Computed values

Formula & Space group & Case & Theory & Result \\
\hline
Y$_{2}$Sc$_{6}$O & Fm$\bar{3}$m & - & r2SCAN meta-GGA & lattice constant a 9.478 Å \\
Sr$_{2}$ZnGa$_{2}$ & C2/m & neutral Zn on the Ga site (4-fold site), 30-atom cell & r2SCAN meta-GGA & average displacement of first-nearest-neighbor atoms away from the defect site 0.021 Å; displacement d$_{max}$ of the most displaced host atom 0.097 Å \\